First-principles data

HSE06 on r2SCAN geometries gives an O atom (bonded to 2 In and 1 Ga; 3.90 Å from the defect) at interstitial H (charge -1; as H on metal; nearest metals Zn at 1.7 Å, In at 1.9 Å, Zn at 3.0 Å, Ga at 3.3 Å and Ga at 3.5 Å) in amorphous InGaZnO4 of low density (5.53 g/cm³) (remark: such values missed their lab check; a learned potential made the glass; usually not the lowest form at this charge) a ¹⁷O quadrupole coupling constant (C_Q) of 5.34 MHz.
HSE06 on r2SCAN geometries predicts that an O atom (bonded to 3 Ga; 3.38 Å from the defect) at interstitial H (charge +1; as a hydroxyl; nearest metals Ga at 2.5 Å, Ga at 2.6 Å, Ga at 2.9 Å, Ga at 3.0 Å and Ga at 3.3 Å) in Ga2O3 in the amorphous state (remark: such values missed their lab check; a learned potential made the glass) has a ¹⁷O quadrupole coupling constant (C_Q) of 6.27 MHz.
DFT-r2SCAN gives an O atom (bonded to 2 In, 1 Ga and 1 Zn; 3.01 Å from the defect) at interstitial H (charge +1; as a hydroxyl; nearest metals In at 2.5 Å, Ga at 2.7 Å, In at 2.7 Å, In at 2.8 Å and In at 3.1 Å) in In-Ga-Zn oxide (amorphous, 2:1:1 metal atomic ratio) (remark: such values missed their lab check; a learned potential made the glass) a ¹⁷O quadrupole coupling constant (C_Q) of -3.76 MHz and a quadrupolar asymmetry parameter η_Q of 0.57.